Calculated properties

Task: estimate the r2SCAN result for Mg₆RuTe₂ [No. 189].
Answer: interband ε2 (0.5 eV) 8.1, interband ε2 (0.75 eV) 4.3, interband ε2 (1 eV) 3.1, interband ε2 (1.25 eV) 5.7, interband ε2 (1.5 eV) 10 and interband ε2 (2 eV) 16

Task: estimate the r2SCAN result for Pd₃SbO₈ [No. 166].
Answer: magnetisation 0.058 T and spin polarisation at Fermi level 40 %

Task: estimate the HSE06 result for C₁₀H₈Br₂CuN₂ [No. 15].
Answer: calculated band gap 2.88 eV

Task: estimate the r²SCAN shifted to the HSE06 gap result for LiIrCdH₆ [No. 216].
Answer: onset of direct absorption at 10 per μm 5.68 eV, direct absorption at 589 nm 0.00 per μm and efficiency of an ideal solar cell 0.5 μm thick by direct absorption 0.0 %